Calculated properties

As measured, SnO (P4/nmm) has a smallest direct gap of 2.27 eV. stannous oxide (Pmc21) was studied in HSE06, where its computed direct band gap equals 2.08 eV.
FeLa2LiO6 (R-3) was studied in r2SCAN+U, where its magnetic moment per atom equals 0.00 μB per atom.
Ta2CaNaO6 (Cmmm) was studied in r2SCAN+rVV10, where its cell volume per atom equals 12.0 A^3/atom.
Within r2SCAN, ilmenite cadmium titanium oxide (R-3) is found to have an electronic part of the relative permittivity at the r²SCAN level of 5.19.
Cd2PbO4 (Pbam) (temperature: 300) was studied in Boltzmann equation in PET-MAD, on a structure that the potential relaxed and DFT didn't, where its average lattice thermal conductivity at 300 K from the Boltzmann transport equation with a machine-learned potential equals 4.90 W m⁻¹ K⁻¹, its maximum directional lattice thermal conductivity κ_lat at T = 300 K (BTE with MLIP force constants) equals 6.14 W m⁻¹ K⁻¹, its LTC in the most thermally resistive direction at 300 K from the phonon Boltzmann equation with MLIP force constants equals 4.09 W m⁻¹ K⁻¹, its ratio of largest to smallest principal lattice thermal conductivity at 300 K from the phonon Boltzmann equation with a machine-learnt potential equals 1.50, its average isotopically pure lattice thermal conductivity at 300 K (BTE, machine-learning potential) equals 4.92 W m⁻¹ K⁻¹ and its average phonon broadening relative to mode frequency at 300 K from the BTE with a machine-learning force field equals 4.0 %.
Within r2SCAN, of the electrons alone, at long wavelengths, Ba2GeBr6 (P31m) is found to have a refractive index anisotropy (Δn) of 0.049 and a n of 2.000.
TaTl2LiTe4 (I-42m) was studied in r2SCAN+rVV10, where its computed band gap equals 1.35 eV.
NiLuBC (P4/nmm) was studied in r2SCAN, where its magnetic moment per atom equals 0.00 μB per atom.
GaMgLi (Pnma) (nonmagnetic calculation) was studied in r2SCAN, where its cell volume per atom equals 17.6 A^3/atom.
SnLi2Ge (P4/mmm) was studied in r2SCAN, where its formation energy from the elements equals -0.28 eV/atom.
RhLaC2 (Amm2) was studied in r2SCAN, where its r2SCAN electron-phonon resistivity at 300 K in the lowest-resistivity direction equals 73.09 micro-ohm cm, its ρ_max/ρ_min over crystal directions in r2SCAN equals 1.58, its phonon contribution to the resistivity at 77 K (Ziman formula, r2SCAN meta-GGA) equals 9.58 micro-ohm cm, its r2SCAN phonon-limited TCR at 300 K equals 0.418 % per K, its electron transport lifetime τtr at 300 K (Drude model, r2SCAN) equals 23.9 fs and its r2SCAN plasma frequency equals 1.54 eV.
Within r2SCAN, HgTi2C (P63/mmc) is found to have a cell volume per atom of 14.7 A^3/atom.